First-principles data

We ran r2SCAN+rVV10 on a surface Hf atom (bonded to 6 O, and to Cl of the adsorbate; 1.8 Å below the adsorbate-free surface's top heavy atom) beside intact adsorbed AlMe2Cl on hydroxylated (-111) face of monoclinic-phase HfO2 bearing 2.3 terminal and 2.3 bridging OH groups per square nanometer (at a coverage of 0.76/nm²) and found that its shortest Hf–O bond is 2.06 Å, its Hf-O bond length (max) is 2.27 Å and its substrate–adsorbate bond distance d(Hf–Cl) is 2.68 Å.